crystal & space group & case & functional & remark & result & lab value \\
\hline
BiRb$_{2}$CsF$_{6}$ & R3, rhombohedral & +1% biaxial strain in the (0001) plane & HSEsol & - & calculated energy band gap 6.18 eV & - \\
dihafnium sulfide & P6$_{3}$/mmc, hexagonal & +0.75% biaxial strain in the (0001) plane & r²SCAN & without LO-TO splitting & highest phonon wavenumber at q = 0 (without LO–TO splitting) 314 cm^-1 & - \\
VHf$_{2}$Si$_{2}$Ge & Cmmm, orthorhombic & - & N12 & - & electronic density of states near the Fermi level (within about 0.2 eV) 0.745 states/eV per atom & - \\
VY$_{2}$SbO$_{8}$ & I$\bar{4}$m2, tetragonal & on the lattice of Y2VAsO8 & PBEsol & - & calculated energy band gap 3.50 eV & - \\
Zr$_{2}$Ta$_{2}$CN & P3m1, trigonal & - & HSE06 & - & volume 14.9 Å³ per atom & - \\
ScMgRbCl$_{6}$ & P312, trigonal & - & PBEsol & without LO-TO splitting & highest phonon wavenumber at q = 0 (without LO–TO splitting) 346 cm^-1 & - \\
IrLaBa & P3m1, trigonal & - & vdW-DF-C09 & doubtful: it relaxed to a cell whose proportions differ from the given one's by over 8% & volume 34.3 Å³ per atom & - \\
MoW$_{3}$Si$_{8}$ & P4/mmm, tetragonal & - & PBEsol & - & volume 13.3 Å³ per atom & - \\
NbSnS2Se2 & P-3m1 & -1.2% biaxial strain in the (0001) plane & rVV10 & - & lowest q = 0 optical phonon frequency ν$_{opt}$ (minus sign if imaginary) 29.72 cm^-1 & - \\
W5MoSi2 & P-4m2 & - & r2SCAN+SOC & - & E$_{f}$ -0.08 eV/atom & - \\
GaAu$_{6}$Sr$_{4}$Si & Fmm2, orthorhombic & - & r²SCAN & - & density 9.065 g/cm3; avg. NN distance r$_{NN}$ 2.806 Å; cell length a 8.091 Å; unit-cell parameter b 9.241 Å; lattice parameter c 15.97 Å; mean Ga–neighbor distance (3 nearest neighbors) 2.590 Å & - \\
Ca$_{4}$PTe$_{2}$Cl & I4/mmm, tetragonal & - & PBEsol & - & hole conductivity effective mass (directional harmonic mean) 0.700 m_e; polycrystalline shear modulus in the Voigt-Reuss-Hill approximation 23.86 GPa; VRH Young's modulus 59.43 GPa; second-order elastic constant C$_{11}$ 97.88 GPa; second-order elastic constant C$_{12}$ 17.34 GPa & - \\
silver gallium selenide & P4$_{2}$/m, tetragonal & - & r2SCAN+D3(BJ)+SOC & - & calculated energy band gap 2.22 eV & AgGaSe2 (I-42d): band gap 1.83 eV (direct) \\
In$_{3}$Hg$_{3}$As$_{2}$PSe$_{3}$ & Cm, monoclinic & +1.5% biaxial strain in the (010) plane & AM05 & - & volume 29.1 Å³ per atom & - \\
Ga$_{2}$InZnSr & C2, monoclinic & - & HSE06 & - & electronic density of states near the Fermi level (within about 0.4 eV) 0.245 states/eV per atom & - \\
Mg$_{4}$N$_{2}$Se & Cmcm, orthorhombic & - & PET-OMat-S (machine-learned potential) & - & volume 14.3 Å³ per atom & - \\